Task: estimate the PBEsol on HSE06 geometries result for an N vacancy (charge +1; 4.6 Å into the amorphous Si2N2O from the interface; nearest its centre are N at 1.5 Å, Si at 1.7 Å and Si at 1.9 Å) in a stack of Si2N2O on Si(001) (remark: atoms' shifts narrowly missed their lab check; one small model of the interface).
Answer: defect-induced ΔEB(N 1s) (initial state, one atom 2.8 Å from the defect center, lower of 2 distinct values there) 0.37 eV, change in N 1s binding energy on introducing the defect (initial-state model, single atom, higher in value of 2 kinds of site 2.8 Å from the defect centre) 0.54 eV, defect-induced initial-state N 1s CLS of a single atom at 2.9 Å from the centre of the defect 0.85 eV, defect-induced initial-state Si 2p CLS of a single atom at 3.0 Å from the centre of the defect 0.15 eV, defect-induced initial-state O 1s CLS of a single atom at 3.0 Å from the centre of the defect 0.36 eV and defect-induced initial-state N 1s CLS of a single atom at 3.2 Å from the centre of the defect 0.68 eV

Q: What does r²SCAN ΔSCF on r²SCAN+rVV10 geometries give for a Cl atom (in ClMoO2; bonded to Mo) of the adsorbed product of the step MoO2Cl2 → MoO2Cl* + Cl* on W(110)-(2×1) with 0.5 ML of O in threefold hollow sites (adsorbate coverage of 0.88 per nm²) (remark: not checked against measurements; the product may have lower forms)?
A: The Cl 2p3/2 BE shift (after adding the work function of the surface without adsorbates, reference: Cl attached to Mo in MoO₂Cl₂ vapor) is -3.32 eV, the Cl 2p3/2 BE shift, initial-state part (adsorbate-free surface WF added, reference: Cl bonded to Mo in gas-phase MoO₂Cl₂) is -0.98 eV and the electronic relaxation part of the work-function-corrected chlorine 2p3/2 XPS shift vs. Cl attached to Mo in MoO₂Cl₂ vapour (Φ of the adsorbate-free surface added) is -2.34 eV.